Computed values

4H-SiC (P63mc), Ge on Si's site next to a vacancy of C, 4H polytype, charge +1, spin 1/2, on the hexagonal site of Si and the quasi-cubic site of C, about Cs symmetry, nucleus: C with 4 Si at 1.85 to 1.91 Å, 3.74 Å from the atom with the most spin, mean of 2 alike by HSE06 → smallest-magnitude principal component of the carbon-13 HFC tensor 14.8 MHz, middle principal component of the carbon-13 HFC tensor (ordered by magnitude) 15.0 MHz, principal ¹³C hyperfine coupling constant of largest magnitude 22.5 MHz, part of the ¹³C hyperfine constant a_iso due to core-electron spin polarization -2.14 MHz